First-principles data

Formula	Symmetry	System	Theory	Remark	ΔE vs. lowest-energy terrace site [eV]
elemental silver	Fm-3m	atomic chlorine adsorbed on the (111) surface, (557) vicinal, no reconstruction, 14.1 Å terraces separated by close-packed, square-microfaceted A steps, one Cl every 8.6 Å along the step direction, bound to 2 terrace Ag midway between steps	DFT (PBEsol)	not checked against measurements	0.09
Ru	P63/mmc	adsorbed atomic H on the (0001) surface, unreconstructed, with the B step (close-packed, with a triangular microfacet), on the vicinal (01-19) surface with terraces 10.5 Å wide on average, between A and B steps in turn, one H per 8.1 Å of step, with H in the terrace's middle, in an hcp hollow, bonded to 3 Ru of the terrace	r²SCAN+rVV10 on rescaled PBEsol geometries	not checked against measurements	0.09
Pt	Fm-3m	adsorbed atomic S on the (111) surface, unreconstructed, with the A step (close-packed, with a square microfacet), on the vicinal (557) surface with terraces 13.6 Å wide, one S per 8.3 Å of step, with S at the step, in an hcp hollow, bonded to 2 Pt of the step's edge and 1 Pt of the terrace	DFT (PBEsol)	not checked against measurements	-0.15
copper	Fm-3m	atomic selenium adsorbed on the (111) surface, unreconstructed vicinal (557) surface with A-type steps (close-packed, square microfacet), terrace width 12.4 Å, one Se per 7.6 Å of step length, Se in the hcp hollow site at the terrace center, bound to 3 terrace Cu atoms	DFT (PBEsol)	not checked against measurements	0.10